Computed values

Task: estimate the ωB97M-V//r2SCAN+rVV10 result for AlH3(NEtMe2) adsorbed on hydroxylated α-Al2O3(0001), with 15.3 bridging OH per nm² (molecularly adsorbed at 0.73 per nm²) (remark: not checked against measurements).
Answer: adsorption energy (negative if bound) -1.19 eV

Q: What does RPA+rSE@PBEsol//r2SCAN+rVV10 give for α-quartz SiO2(0001) (9.7 geminal silanols per nm²) with adsorbed ZrCl4 (molecularly adsorbed at 0.70 per nm²) (remark: not checked against measurements)?
A: The adsorption energy (negative if bound) is -1.20 eV.

Q: What does rev-vdW-DF2 give for adsorbed AlI on Mo(321) (remark: this method missed its lab check)?
A: The adsorption energy (negative if bound) is -4.08 eV and the formation energy (against Al(s), HI(g) and H2(g)) is -3.59 eV.

Q: What does optB88-vdW//rev-vdW-DF2 give for I(ads) as an atomic adsorbate on Si-terminated NiSi2(111) (remark: the same calculation in rev-vdW-DF2 missed its lab check)?
A: The adsorption energy (negative if bound) is -2.53 eV and the formation energy (against HI(g) and H2(g)) is -1.45 eV.

Q: What does rev-vdW-DF2 give for Hacac/Rh(211) (Hacac: acetylacetone (enol)) (remark: this method missed its lab check)?
A: The adsorption energy (negative if bound) is -2.00 eV and the formation energy (against CH4(g), H2O(g) and H2(g)) is 3.29 eV.

Task: estimate the r2SCAN+rVV10 result for SO2 adsorbate on a clean NiAl(110) substrate (molecularly adsorbed at 1.08 per nm²) (remark: this method missed its lab check).
Answer: adsorption energy (negative if bound) -2.45 eV

Task: estimate the rev-vdW-DF2//r2SCAN+rVV10 result for acetone adsorbed on hydroxylated monoclinic ZrO2(-111), with 4.5 bridging OH per nm² (molecularly adsorbed at 0.75 per nm²) (remark: not checked against measurements; a bond of the surface opens).
Answer: adsorption energy (negative if bound) -1.15 eV

Q: What does r2SCAN+rVV10 give for SiH3 adsorbed on Si(100)-(2×1), with one H on each dimer atom (coverage 0.85 per nm², intact) (remark: not checked against measurements; a bond of the surface opens)?
A: The adsorption energy (negative if bound) is -0.76 eV.

Q: What does rev-vdW-DF2//r2SCAN+rVV10 give for pyridine adsorbed on bare rutile TiO2(110) (molecularly adsorbed at 0.87 per nm²) (remark: depends on the slab's thickness)?
A: The adsorption energy (negative if bound) is -1.35 eV.

Task: estimate the HSE06-D3//r2SCAN+rVV10 result for ZrCp(NMe2)3 adsorbed on Ge(100)-(2×1), with one Cl on each dimer atom (molecularly adsorbed at 0.78 per nm²) (remark: not checked against measurements; the gap nearly closes, so it's sensitive to the cell and method; at best metastable, as a reacted form is lower in r2SCAN+rVV10).
Answer: adsorption energy (negative if bound) -0.66 eV

Q: What does RPA@PBEsol//r2SCAN+rVV10 give for SiH4 on GaN(0001) with 75% of top Ga sites capped by NH2 and 25% by NH3 (molecularly adsorbed at 0.95 per nm²) (remark: not checked against measurements; the slab has an unscreened polarization field)?
A: The adsorption energy (negative if bound) is -0.14 eV.

Q: What does HSE06-D3//r2SCAN+rVV10 give for SiH2(NHtBu)2 adsorbed on β-Si3N4(0001) with 6.0 F and 6.0 NH per nm² (molecularly adsorbed at 0.67 per nm²) (remark: not checked against measurements)?
A: The adsorption energy (negative if bound) is -0.79 eV.

Q: What does r2SCAN+rVV10 give for fluorinated m-HfO2(-111) (18.3 F/nm²) with adsorbed SiI4 (molecularly adsorbed at 0.76 per nm²) (remark: not checked against measurements; the surface is metastable, as it has a lower form)?
A: The adsorption energy (negative if bound) is -0.60 eV.

Task: estimate the rev-vdW-DF2 result for POF3 on PF3-precovered Ir(111) (2.9 PF3/nm²) (surface cell area 1.03 nm²) (remark: this method missed its lab check on clean surfaces).
Answer: adsorption energy (negative if bound) -0.52 eV and change in adsorption energy from the clean surface (positive if weaker) -0.10 eV

Q: What does rev-vdW-DF2//r2SCAN+rVV10 give for AsH3 adsorption on fluorinated β-Ga2O3(010) (2.9 F_t and 8.7 F_br per nm²) (molecularly adsorbed at 0.73 per nm²) (remark: not checked against measurements; the surface is metastable, as it has a lower form; a bond of the surface opens)?
A: The adsorption energy (negative if bound) is -1.04 eV.

Q: What does rev-vdW-DF2 give for CH3NCH2 adsorbed on Si-terminated tetragonal MoSi2(112) precovered with 1.6 N(CH3)2 per nm² (surface cell area 1.24 nm²) (remark: this method missed its lab check on clean surfaces)?
A: The adsorption energy (negative if bound) is -1.56 eV and the change in adsorption energy from the clean surface (positive if weaker) is 0.08 eV.

Q: What does r2SCAN+rVV10 give for InMe3 adsorbed on amorphous Si2N2O with 1.7 NH2, 3.4 OH and 3.4 NH per nm² (molecularly adsorbed at 0.85 per nm²) (remark: not checked against measurements; one small patch, and a learned potential made the glass; the surface is metastable, as it has a lower form)?
A: The adsorption energy (negative if bound) is -1.04 eV.

Q: What does r2SCAN+rVV10 give for HNEt2 adsorbed on Ru(0001), with a quarter layer of O in hcp hollows (2×2) (molecularly adsorbed at 0.99 per nm²) (remark: not checked against measurements)?
A: The adsorption energy (negative if bound) is -1.65 eV.

Q: What does ωB97M-V//r2SCAN+rVV10 give for SiH3(NMe2) adsorbed on a free monolayer of WSe2 (molecularly adsorbed at 0.66 per nm²) (remark: not checked against measurements)?
A: The adsorption energy (negative if bound) is -0.55 eV.

Q: What does rev-vdW-DF2 give for adsorbed WOI2 on Si-terminated tetragonal WSi2(112) (remark: this method missed its lab check; the surface itself rearranges; some starts fell apart, so it may be short-lived)?
A: The adsorption energy (negative if bound) is -4.73 eV and the formation energy (against W(s), HI(g), H2O(g) and H2(g)) is -3.22 eV.

Q: What does RPBE-D3//r2SCAN+rVV10 give for Hf(OtBu)4 adsorbed on 4H-SiC(0001), with one OH on each top Si atom (molecularly adsorbed at 0.56 per nm²) (remark: not checked against measurements; an idealized termination)?
A: The adsorption energy (negative if bound) is -0.84 eV.

Task: estimate the RPBE//rev-vdW-DF2 result for CH3 adsorbed on Al/Rh-terminated RhAl(110) precovered with 7.9 CH3 per nm² (surface cell area 1.01 nm²) (remark: the same calculation in rev-vdW-DF2 missed its lab check on clean surfaces).
Answer: adsorption energy (negative if bound) 0.10 eV and change in adsorption energy from the clean surface (positive if weaker) 1.46 eV

Q: What does r2SCAN+rVV10 give for amorphous Ta2O5 bearing 4.7 OH per nm², with adsorbed NH3 (molecularly adsorbed at 0.79 per nm²) (remark: not checked against measurements; one small patch, and a learned potential made the glass; the surface is metastable, as it has a lower form)?
A: The adsorption energy (negative if bound) is -1.12 eV.

Task: estimate the rev-vdW-DF2//r2SCAN+rVV10 result for H2O adsorbate on an unpassivated Si0.5Ge0.5(100) substrate, p(2×2) buckled-dimer reconstruction (molecularly adsorbed at 0.82 per nm²) (remark: the same calculation in r2SCAN+rVV10 missed its lab check; one random arrangement of the alloy).
Answer: adsorption energy (negative if bound) -0.69 eV